First-principles data

Task: estimate the GGA-PBEsol result for a trigonal MgSe3Zn2(11-20) slab in P3m1 (8.1 Å film).
Answer: electron affinity 3.74 eV